Within GGA-PBEsol, Al₃PAs₂ in #186 is found to have a bulk modulus K of 77 GPa.